Calculated properties

Crystal	Space group	System	Theory	Ionization potential [eV]
scandium triiodide	R-3, #148	nanosheet, 4-layer slab	vdW-DF2	6.5